Computed values

bare W(110) surface versus an amorphous Si<sub>3</sub>N<sub>4</sub> surface with 4.3 NH<sub>2</sub> per nm² and 4.3 NH per nm², initial uptake of Mo(CO)6 after the inhibitor benzotriazole (100 Pa; a full layer wherever it stays), precursor partial pressure 10 Pa by transition-state theory on rev-vdW-DF2//r²SCAN+rVV10 (no better than guessing on published processes) (remark: this method missed its lab check on sticking probabilities; first steps on ideal surfaces, not a film's selectivity; one patch of a glass that a learned potential made; the slab has a lower form; this approach missed its lab check on selectivity; uptake on W(110) is rough) → log10 of the uptake rate ratio of W(110) to Si<sub>3</sub>N<sub>4</sub> at 150 °C 20.6